ordered Ge0.25Si0.75 (R3m, No. 160) was studied in PBEsol, where its unit-cell parameter a equals 3.878 Å, its cell length c equals 18.99 Å, its crystal density equals 3.159 g/cm^3 and its ⟨dNN⟩ equals 2.361 Å.